Calculated properties

We ran r²SCAN on CsH₂N [Cm] and found that its minimum first-shell distance around Cs is 2.980 Å and its longest Cs bond length in the first coordination shell is 3.528 Å.